DFT results

Mg3ZnIn2 (space group P4/mmm), (110) surface, 4.4 Å film | r2SCAN | surface formation energy 0.69 J/m2
orthorhombic ZnSi<sub>2</sub>O<sub>5</sub>(001) surface (space group Cmcm), 9.7 Å thick film | r2SCAN | surface formation energy 0.70 J/m2
NaHgSe (space group C2/m), (010) surface, 8.0 Å film | PET-OMat-S (machine-learned potential) | surface formation energy 0.17 J/m2
tetragonal Ta<sub>4</sub>NbMo<sub>5</sub>(110) surface (space group P4/mmm), 6.8 Å thick film | MACE-MPA-0 (machine-learned potential) | surface formation energy 2.73 J/m2
rhombohedral FrLuSe<sub>2</sub>(11-20) surface (space group R-3m), 8.2 Å thick film | r²SCAN+rVV10 | surface formation energy 0.57 J/m2
NaLiZnO2 (space group C2/m), (100) surface, 15.8 Å film | SCAN+rVV10 (remark: doubtful: it includes the strain energy of another functional's geometry) | surface formation energy 0.66 J/m2
BaCuSi (space group P213), (001) surface, 13.1 Å film | OFR2 (remark: doubtful: it includes the strain energy of another functional's geometry) | surface formation energy 0.81 J/m2
Ba4SbBr5 (space group C2/m), (110) surface, 9.5 Å film | PBEsol | surface formation energy 0.26 J/m2
Hf2B3 (space group Cmcm), (100) surface, 6.9 Å film | optPBE-vdW (remark: doubtful: it includes the strain energy of another functional's geometry) | surface formation energy 3.50 J/m2
tetragonal Hf<sub>2</sub>MoSi<sub>2</sub>(101) surface (space group P4/mbm), 11.4 Å thick film | PBEsol | surface formation energy 2.69 J/m2
monoclinic La<sub>4</sub>GeSb(001) surface (space group P2<sub>1</sub>/m), 8.6 Å thick film | PBEsol | surface formation energy 0.91 J/m2
tetragonal Cr<sub>3</sub>Rh<sub>4</sub>(100) surface (space group I4/mmm), 3.9 Å thick film | r²SCAN+rVV10 (remark: doubtful: it includes the strain energy of another functional's geometry) | surface formation energy 2.97 J/m2